Computed values

* Li10Rh2H7 (Pmm2): r²SCAN formation energy -0.32 eV/atom
* Au2RuO5 (Cmmm): r²SCAN computed energy gap 0.00 eV
* Co4GeSi (Pbam): r²SCAN computed energy gap 0.00 eV
* CrMgY2C2N2 (P63/mmc): PBEsol maximum local magnetic moment 0.97 μB, saturation magnetic polarisation J_s 0.00 T, absolute spin polarisation at the Fermi level 0.00 %, energy of the lowest non-ferromagnetic order relative to the ferromagnetic state -59 meV per magnetic atom
* TiPtYTe5 (Cmc21): r²SCAN+rVV10 ρ 7.40 g cm⁻³, ΔE vs. competing phases 140 meV/atom, E_coh 4.33 eV/atom, DOS at E_F 0.33 per eV per atom
* PbGeAs2 (I-42d): r²SCAN with spin-orbit coupling signed inversion gap at the r2SCAN level (positive if normal, negative if inverted) 1.36 eV
* AuCs (P63/mmc), (21-30) facet: r²SCAN E_surf 0.09 J/m^2
* NiO (Fm-3m), start: r²SCAN: spin-polarised G0W0 from r²SCAN energy of the lowest unoccupied d state above the CBM (G0W0 from r2SCAN) 0.24 eV
* BaLi2Ge (Pmmn): r²SCAN net spin moment 0.00 μ_B/atom
* LaScC2 (C2/m), no spin: r²SCAN+rVV10 volume 17.2 Å³/atom
* In2B (C2): PBEsol formation energy 0.06 eV/atom
* CuGaSe2 (P-4m2), (001) surface: r²SCAN (remark: may be polar) E_surf 1.17 J/m^2
* SnSi6 (P-3m1): r²SCAN formation energy 0.07 eV/atom
* AlLiB4C4 (P63mc): r²SCAN net spin moment 0.00 μ_B/atom
* TiK2O2Se (Cmcm): r²SCAN+rVV10 formation energy -2.35 eV/atom
* L21 FeCo2Si, (331) facet: r²SCAN work function φ 4.37 eV
* Pt3Ru2V5 (P4/mmm): r²SCAN maximum local magnetic moment 1.58 μB, saturation magnetic polarisation J_s 0.01 T, absolute spin polarisation at the Fermi level 3 %, energy of the lowest non-ferromagnetic order relative to the ferromagnetic state -18 meV per magnetic atom
* KNaVMoO6 (P4/nmm), (102) surface: r²SCAN E_surf 0.70 J/m^2
* SnCuTi2 (P4/mmm): r²SCAN maximum local magnetic moment 0.94 μB, saturation magnetic polarisation J_s 0.00 T, absolute spin polarisation at the Fermi level 0.00 %, energy of the lowest non-ferromagnetic order relative to the ferromagnetic state -25 meV per magnetic atom
* Mn2VTi3C (Fd-3m), double counting: fixed, bands: pbesol, kelvin: 600: PBEsol+DMFT at 600 K with a fixed double counting, paramagnetic charge gap of the paramagnetic DMFT solution 0.0 eV, ratio of the DMFT effective mass to the band mass 1.59, electronic specific heat coefficient γ per formula unit from dynamical mean-field theory 33.6 mJ/(mol K²), largest long-lived local moment along one axis in paramagnetic DMFT 0.87 μB, largest DMFT instantaneous on-site magnetic moment (z component) 2.29 μB
* ZnNaSb (P4/nmm): r²SCAN+rVV10 formation energy -0.39 eV/atom
* MoTa2N5 (P-1): r²SCAN formation energy -0.81 eV/atom
* Li2FeP4O12 (Pc), element: Li: r²SCAN+U computed E_g (Li fully extracted) 0.06 eV
* BaLiB8 (P4mm): r²SCAN net spin moment 0.00 μ_B/atom
* Be23Si5N22 (Pm), (100) surface: r²SCAN E_surf 1.90 J/m^2
* Zr5CSb3 (P63/mcm): r²SCAN net spin moment 0.00 μ_B/atom
* Fe11O16 (Cc): r²SCAN+U computed E_g (direct) 0.90 eV
* Os3Fe9Mn4Nb4Ge4 (R3), (2-1-13) facet: r²SCAN+rVV10 E_surf 2.66 J/m^2
* MnTi4N2 (Cmcm), (023) facet: r²SCAN work function φ 3.95 eV
* ZrP2O5F4 (P21/m): r²SCAN+rVV10 formation energy -3.02 eV/atom
* Hf2Te5 (P21/m): r²SCAN+rVV10 volume 31.7 Å³/atom
* InSrN (Cmcm): PET-MAD, harmonic, on a structure that the potential relaxed and DFT didn't lowest Γ-point optical phonon frequency from a machine-learned potential (negative if imaginary) 95 cm-1, highest zone-centre mode wavenumber from an ML force field neglecting LO/TO splitting 460 cm-1, lowest cell-doubling zone-boundary phonon frequency (MLIP, imaginary modes shown as negative) 60 cm-1, largest imaginary phonon frequency from a machine-learning potential (given as negative, 0 if none) 0 cm-1, maximum phonon frequency (machine-learning potential) 491 cm-1, first moment of the normalised phonon DOS from a machine-learned potential 214 cm-1